| Compound | System | Theory | Remark | Charge state stable throughout the band gap of Si0.75Ge0.25 [e] |
|---|---|---|---|---|
| In on Si's site with added H near the interface of SiO2 on Si0.75Ge0.25(001) strained to Si | Si0.75Ge0.25 side of interface 1, d = 3.5 Å | HISS | one site in one model; shallow levels aren't counted | 0.00 |